r²SCAN gives Co5PdSe8 in F-43m, no. 216 a mean Bader charge (Co) of 0.59 e, a mean Bader charge (Pd) of 0.10 e and a mean Bader charge (Se) of -0.38 e.
r²SCAN+rVV10 gives Y6Te3SeS2 in C2/m, no. 12 a nearest neighbours (Y–S) of 2.73 Å, a nearest neighbours (Y–Se) of 2.84 Å and a nearest neighbours (Y–Te) of 3.06 Å.
r²SCAN gives La2Mn2Fe15 in R-3m, no. 166 a nearest neighbours (Fe–Fe) of 2.48 Å, a nearest neighbours (Mn–Mn) of 2.54 Å and a nearest neighbours (La–Mn) of 3.06 Å.
HSE06 predicts that CaAcMo2O8 in I-4, no. 82 has a calculated band gap of 1.3 eV.
r²SCAN gives Cu2Au8In in C2/m a resistivity times mean free path along worst axis of 11.2 ×10⁻¹⁶ Ω m².
r²SCAN+rVV10 gives K3Hg2Cl7 in I4/mmm, no. 139 a volume of 29 Å³/atom.
r²SCAN gives Sr2MgZn3Si4 in P-4m2, no. 115 a volume of 20 Å³/atom.
r²SCAN gives TiPt in P21/m a nearest neighbours (Ti–Pt) of 2.67 Å.
r²SCAN predicts that CuNi2Se4 in Fd-3m has a states at the Fermi level of 0.46 per eV per atom.
r²SCAN gives ScPd2Au in P4/mmm, no. 123 a formation energy of -0.9 eV/atom.
r²SCAN predicts that V4Fe5Zn in P4/mmm has a mean Bader basin volume (V) of 10.5 Å³, a mean Bader basin volume (Fe) of 14.1 Å³ and a mean Bader basin volume (Zn) of 12.8 Å³.
r²SCAN predicts that Nd2B5 in C2/c, no. 15 has a formation energy of -0.6 eV/atom.